{"formula": "ZrB2 (zirconium boride)", "sg": "P6/mmm, No. 191", "case": "Sc dissolved, Δμi ≤ 0 and vacancy E_f ≥ 0 as the only bounds on the rich limits, no limits from other compounds", "xc": "PBEsol on r2SCAN geometries", "remark": "the same calculation in r2SCAN missed its lab check; may not be converged with the cell's size; this route is in doubt", "equilibrium activation energy for diffusion by the Zr vacancy mechanism, relative to its most stable site (Zr-rich limit) [eV]": 11.91, "equilibrium Ea for Zr-vacancy-assisted diffusion from the ground-state site, B-rich [eV]": 8.67}
{"formula": "fluorinated α-Al2O3 (0001) surface with an F coverage of 15.3 nm⁻²", "case": "ligand transfer F* + AlH(CH3)2 → H* + AlF(CH3)2, which hands H to a top Al atom (originally bonded to 3 O and 3 F), lateral cell area of 1.37 nm²", "xc": "r2SCAN+rVV10", "remark": "not checked against measurements", "pre-reaction adsorption energy, negative for a bound state [eV]": -0.39, "reaction energy at infinite separation of both reactants and products [eV]": 0.25, "ΔE_rxn (separated reactants → adsorbed products, before desorption) [eV]": -0.15, "desorption energy of the volatile product [eV]": 0.40}
{"formula": "ferroelectric orthorhombic HfO2", "case": "hydrogen–aluminum defect pair (H_i–Al_Hf), charge -1, spin 1/2, about C1 symmetry, nucleus: Hf with 7 O at 2.04 to 2.26 Å, 3.22 Å from the atom with the most spin", "xc": "HSE06 hybrid DFT", "remark": "hardly checked against measurements for such a metal; this charge is never the stable one; the electron may be partly the host's own; the orbital term is left out, and may be large; the isotropic part lacks core polarization", "¹⁷⁷Hf Fermi contact hyperfine interaction [MHz]": 0.47, "dipolar ¹⁷⁷Hf hyperfine coupling constant T (A∥ = a_iso + 2T) [MHz]": 8.07}
{"formula": "surface reaction MoBr3(a) → MoBr2(a) + Br(a) on the Si termination of Mo3Si(110) in the presence of 17.7 preadsorbed Si atoms per nm²", "case": "simulation cell of 1.35 nm² in the surface plane", "xc": "harmonic transition-state theory on RPBE//rev-vdW-DF2", "remark": "the surface itself rearranges; an adsorbed state may be short-lived; the search may have missed a lower arrangement of the layer", "log10(k1/s⁻¹), forward step, T = 200 °C": 12.1, "log10(k1/s⁻¹), forward step, T = 300 °C": 12.1, "log10(k1/s⁻¹), forward step, T = 400 °C": 12.1}
{"formula": "fourth transition state in the aqueous cleavage of the Ge-O bond of Ge(OH)F2-OSiH3 (a cluster model of SiGe's oxide) by H3PO4", "case": "3 further explicit waters, etchant at 1 mol/L, associative path; at this point: H transfer", "xc": "ωB97M-V/SMD//B3LYP-D4", "Wiberg bond index of the Ge–O bond to the leaving group": 0.35, "intrinsic atomic orbital partial charge on the central germanium atom [e]": 1.77, "IAO atomic charge on the departing O atom [e]": -0.82}
{"formula": "GaN(10-10) slab with each top Ga terminated by a single NH2 and each top N by a single H", "case": "surface N atom (bonded to 3 H and Ga; donating an H bond to N, donating an H bond to O; 0.1 Å above the adsorbate-free surface's top heavy atom) beside reacted acetylacetone (enol) (split into C5H7O2 (with no bond to the surface) and H (on N)), coverage 1.01 × 10¹⁴ cm⁻²", "xc": "r2SCAN on r2SCAN+rVV10 geometries", "remark": "other products may be lower", "N Bader charge (ground state) [e]": -1.36, "Bader charge on N in the core-hole state, including the charge of the hole [e]": -1.35}
{"formula": "slab of GaP(001)-2×2 with an adlayer of H atoms", "case": "reaction GaCl3(g) + H* → GaCl2* + HCl(g) (exchange with a surface group; the molecule's Cl atom bonds to the surface group's H atom, and the rest of the molecule stays on the surface) at a surface P atom, H coverage of one per dimer, A = 1.18 nm²", "xc": "rev-vdW-DF2//r2SCAN+rVV10", "remark": "not checked against measurements", "adsorption energy prior to reaction (negative values indicate binding) [eV]": -1.63, "energy of reaction ΔEr (reactants and products both separated) [eV]": 0.31, "energy of the adsorbed products relative to the separated reactants, prior to desorption [eV]": -0.07, "E_des of the gas-phase product [eV]": 0.37}
{"formula": "tin grain-boundary diffusion along the CSL Σ5 (210)[001] symmetric tilt boundary in face-centred cubic iridium", "xc": "DFT (PBEsol)", "remark": "the same calculation in r2SCAN missed its lab check", "Sn–V pair migration energy along [001] (Ir sites) [eV]": 2.72, "Sn–V pair migration energy along [1-20] (Ir sites) [eV]": 3.15, "Em of the Sn interstitial/interstitialcy along [001] [eV]": 1.70, "Em of the Sn interstitial/interstitialcy along [1-20] [eV]": 2.40}
{"formula": "amorphous InGaZnO_x (In/Ga/Zn molar ratio 1/4/1)", "case": "O atom (bonded to 4 Ga; to 3 Ga without the defect; 2.71 Å from the defect) at interstitial H (charge -1; as H on metal; nearest metals Ga at 1.5 Å, Ga at 2.6 Å, Ga at 2.6 Å, In at 2.9 Å and Zn at 3.2 Å)", "xc": "LAK on r2SCAN geometries", "remark": "such values missed their lab check; a learned potential made the glass; usually not the lowest form at this charge; includes a lasting rearrangement of the glass", "¹⁷O quadrupolar coupling constant C_Q [MHz]": 1.95}
{"formula": "a Si dangling bond (backed by three Si) near the interface of SiO2 on Si(001)", "case": "0.7 Å into the Si from interface 2, total charge 0, reaction: Si-F + H2O → Si-OH + HF", "xc": "r2SCAN + transition-state theory with a kT/h prefactor", "remark": "one path at one site in one model; not checked against measurements", "log10 kf (kf in s⁻¹, ZPE-corrected) at 125 °C": -0.2, "log10 kf (kf in s⁻¹, ZPE-corrected) at 400 °C": 5.4, "log10(k_reverse [s⁻¹]) at 125 °C, incl. ZPE": 2.6, "log10(k_reverse [s⁻¹]) at 400 °C, incl. ZPE": 7.1}
{"formula": "the reaction RuCp2* → Ru(Cp)* + (Cp)* on Al-terminated RuAl(100) precovered with 6.2 CH3 per nm²", "case": "1.61 nm² cell", "xc": "RPBE//rev-vdW-DF2", "remark": "the saddle has no imaginary mode on a rigid slab; a lower path may have been missed; DFT didn't follow the whole path", "transition-state level on the energy profile, with the gas-phase reactant as zero [eV]": 3.62}
{"formula": "bare Re(0001)", "case": "ordered monolayer of the thiol C18H38S (R-SH → RS* + ½ H2, R = octadecyl)", "xc": "BEEF-vdW on rev-vdW-DF2 geometries", "remark": "this kind of calculation missed its lab check", "SAM packing density with the lowest energy per adsorbate (3.81 vs 4.36 vs 5.08) [molecules/nm²]": 3.81}
{"formula": "alpha-AlF3 (01-12), 6-fold coordinated site", "case": "reaction Al* + 3 F* + Hhfac(g) → Al vacancy + AlF2(hfac)(g) + HF(g) at a top Al atom (originally bonded to 6 F), lateral cell area of 1.92 nm²", "xc": "HSE06-D3(BJ)//r2SCAN+rVV10", "remark": "r2SCAN+rVV10 missed its lab check on which materials etch", "net reaction energy per atom removed [eV]": 4.37}
{"formula": "C", "sg": "Fd-3m, No. 227", "case": "Na interstitial at the 90° Shockley partial dislocation, Burgers vector 1/6⟨112⟩, line along ⟨110⟩, glide plane (111), core structure: glide set, with the double-period reconstruction, one defect per 10.1 Å of line", "xc": "HSE06 on r2SCAN geometries", "remark": "the same calculation in r2SCAN missed its lab check in Si", "binding energy to the dislocation (positive = attractive) at a Fermi level 0.01 eV above the VBM [eV]": 7.09, "binding energy to the dislocation (positive = attractive) at a Fermi level 4.81 eV above the VBM [eV]": 9.58}
{"formula": "vanadium impurity at the CSL Σ5 (210)[001] symmetric tilt boundary in fcc copper", "case": "one solute per 0.86 nm² of GB, occupying the most loosely packed Cu site", "xc": "r2SCAN meta-GGA", "remark": "this method missed its lab check", "segregation energy from substitutional solution in bulk copper (negative when the solute is bound) [eV]": -0.29}
{"formula": "amorphous In-Zn oxide (In:Zn = 1:1)", "case": "In atom (bonded to 5 O; 2.65 Å from the defect) at an O vacancy holding two H (charge +2; as one H on metal and a hydroxyl; the missing O was bonded to 3 In; nearest metals In at 1.9 Å, In at 2.3 Å, In at 2.7 Å, Zn at 3.3 Å and Zn at 3.4 Å)", "xc": "HSE06 on r2SCAN geometries", "remark": "such values missed their lab check, which had only other elements; a learned potential made the glass; includes a lasting rearrangement of the glass", "¹¹⁵In quadrupolar coupling constant C_Q [MHz]": -246}
{"formula": "C_O-H complex near the a-SiO2/a-InGaZnO4 interface", "case": "2.5 angstroms inside the InGaZnO4 (amorphous) from interface 2", "xc": "HSE06 hybrid DFT", "remark": "one site in one model", "total spin magnetization in charge state -1 [μB]": 0.00}
{"formula": "aqueous cleavage of the Si-P bond of SiH2(OH)-PH2 (a cluster model of phosphorus-doped silicon) by HF with H3O⁺", "case": "3 extra explicit H2O, [preassociated etchant] = 1 M, associative mechanism", "xc": "LC-ωPBE-D3(BJ)/SMD//B3LYP-D4", "remark": "this method missed its lab check; the change with temperature is unreliable", "log10 k (Eyring, per bond, k in s⁻¹, 80 °C, 1 M preassociated etchant)": 3.9}
{"formula": "MoP", "sg": "P-6m2", "case": "Pt migration by the vacancy mechanism, on Mo's site, paired with a vacancy of Mo", "xc": "PBEsol on r2SCAN geometries", "remark": "not checked against measurements; a structure wasn't relaxed in its final electronic state; a saddle isn't fully relaxed; an upper bound; activation energies built on it missed their lab check", "barrier to migration parallel to the (001) plane [eV]": 3.91, "upper bound on the barrier to 3D long-range migration, Em [eV]": 5.56, "highest saddle-point energy for solute jumps, relative to the most stable solute–vacancy pair [eV]": 0.72}
{"formula": "amorphous InGaZnO_x (In/Ga/Zn molar ratio 2/3/1)", "case": "O atom (of a hydroxyl; neighbours Zn at 1.99 Å (which has 5 O), In at 2.12 Å (5 O); H at 0.984 Å; 0.98 Å from the defect) at interstitial H (charge -1; as a hydroxyl; nearest metals Zn at 2.4 Å, Ga at 2.6 Å, In at 2.7 Å, In at 2.8 Å and Ga at 3.0 Å)", "xc": "r2SCAN meta-GGA", "remark": "not checked against measurements; a learned potential made the glass; it may ionize in a larger cell; metals trap two of the electrons, and in HSE06 such forms are almost never as stable as charge +1; without the cell's charged background, about 0.2 eV higher per unit of positive charge; with the core hole its sign may differ", "initial-state ΔBE(O 1s) vs. the O mean in the defect-free film [eV]": 0.20, "initial-state chemical shift of the O 1s XPS binding energy from the same atom's defect-free value [eV]": 0.66}
{"formula": "Si", "case": "tellurium–gold defect pair (Te_Si–Au_Si), charge +1, spin 1, about C3v symmetry, nucleus: Si with 4 Si at 2.35 to 2.36 Å, 7.71 Å from the atom with the most spin, mean of 6 alike", "xc": "DD-PBE0 on HSE06 geometries", "remark": "the ground state is unsure; the isotropic part lacks core polarization", "isotropic hyperfine interaction with the ²⁹Si nucleus [MHz]": -3.28, "silicon-29 dipolar hyperfine coupling constant (A∥ − A_iso)/2 [MHz]": -1.09}
{"formula": "neutral Si–N hydrolysis of SiF3-N(SiH3)2 (Si3N4 cluster model) in water", "case": "associative pathway in pure water, 6 extra explicit H2O", "xc": "r2SCAN-D4/SMD//B3LYP-D4", "remark": "this method missed its lab check; the vibrations don't confirm a saddle", "Gibbs free energy of the first transition state (Si-O bond formation) relative to the separated reactants at 25 °C [kJ mol⁻¹]": 34.7}
{"formula": "the aqueous reaction H2O + Si(OH)3(PH2) → Si(OH)4 + PH3", "case": "undissociated molecules at 1 mol/L in pure water, no explicit solvent", "xc": "r2SCAN-D4/SMD//B3LYP-D4", "remark": "checked against only a few measurements", "ΔG at 25 °C [kJ mol⁻¹]": -94.1}
{"formula": "rutile SnO2", "case": "aluminum–aluminum defect pair (Al_Sn–Al_Sn), charge -1, spin 1/2, about Cs symmetry, nucleus: O with 2 Al at 2.11 to 2.16 Å and 1 Sn at 2.21 Å, with the most spin", "xc": "DD-PBE0 on HSE06 geometries", "isotropic hyperfine parameter a for ¹⁷O [MHz]": -52.9, "¹⁷O anisotropic HFCC A_aniso (A∥ = A_iso + 2A_aniso) [MHz]": -132, "¹⁷O quadrupole coupling constant [MHz]": -13.7, "Voronoi spin population of the atom [electrons]": 0.907}